Computed values

Within r2SCAN, a neutral F interstitial in Rb2NaRhBr6 [P-3m1] (30-atom cell) (remark: doubtful) is found to have a total spin magnetic moment of the cell of 1 μB and a highest spin moment of any atom of 0.283 μB. Within r2SCAN, the (100) surface of WRh3 [I4/mmm] (3.8 Å film) is found to have a WF of 4.7 eV. A Ta substitutional on Nb in orthorhombic Ti2NbB4 [#71] (1 in 5) was studied in PBEsol, where its electronic density of states near the Fermi level (within about 0.4 eV) equals 0.318 states/eV per atom. The (100) surface of Co4Ni [C2/m] (10.6 Å film) was studied in MACE-MPA-0 (machine-learned potential), where its surface energy γ equals 2.5 J/m^2. A (010) film of AlCu (about 8 Å thick (on the ordered crystal's own axes)) was studied in PBEsol, where its length of lattice vector a equals 2.840 Å, its b lattice parameter equals 4.873 Å, its ⟨d_NN⟩ equals 2.496 Å and its vertical distance between the top and bottom atoms equals 6.088 Å. Within HISS, the (100) surface of InCrO3 [Pnma] (8.0 Å film) (remark: not the ground state) is found to have a magnetic moment of 0.6 μ_B/atom. tetragonal TiIrCoAl [#99] was studied in PBEsol+DMFT, where its highest long-lived on-site d-electron moment in the paramagnetic (PM) phase equals 0.302 μB, its largest instantaneous d-shell moment m_inst equals 1.565 μB and its quasiparticle mass enhancement equals 1.373. Within r2SCAN, a neutral Ti-on-Ni antisite in TiNiAl2 [P4/mmm] (32-atom cell, from the pure elements) is found to have a formation energy of 2.1 eV.